[r2SCAN with semicore states] amorphous multicomponent oxide with In, Ga and Zn cations in a mole ratio of 10:1:1, In atom (bonded to 4 O at 2.01 to 2.15 Å), quenched structure 3, no defects (remark: such values missed their lab check, which had only other elements; a learned potential made the glass; the sign means little, as η is near 1): ¹¹⁵In quadrupole coupling C_Q (eQV_zz/h) = 332 MHz
[scalar-relativistic ωB97M-V] boron–gallium neutral-atom pair in isolation, lowest state found, E(AB) − E(A) − E(B) (remark: not checked against measurements): interaction potential at an internuclear distance of 0.35 Å = 886.3 eV, interaction potential at an internuclear distance of 0.4 Å = 642.5 eV, interaction potential at an internuclear distance of 0.45 Å = 470.5 eV, interaction potential at an internuclear distance of 0.5 Å = 344.8 eV, interaction potential at an internuclear distance of 0.6 Å = 188.9 eV, interaction potential at an internuclear distance of 0.7 Å = 109.8 eV
[GGA-PBEsol] polar orthorhombic (Pca21) ZrO2 with Ga on 6.25% of the cation sites and compensating vacancies on 1.56% of the O sites, biaxially strained (+2%) (111) film, one Zr30Ga2O63 special quasi-random supercell, monodomain state, direction 1 the long axis and direction 3 the polar axis, with P measured from fluorite (remark: not checked against measurements): C11 = 254 GPa, C22 = 328 GPa, C33 = 355 GPa, C23 = 109 GPa, C13 = 73 GPa, C12 = 83 GPa
[HSE] zincblende Si0.5Ge0.5 (space group F-43m), Si self-interstitial, an ordered alloy, charge -1, spin 1/2, about C1 symmetry, nucleus: Si with 4 Ge at 2.40 to 2.41 Å, 2.96 Å from the atom with the most spin, mean of 2 alike (remark: the state is in doubt; probably depends on the cell's size; the isotropic part lacks core polarization): isotropic hyperfine interaction with the ²⁹Si nucleus = -98.2 MHz, axial component b of the ²⁹Si hyperfine tensor (A∥ = a + 2b) = -2.30 MHz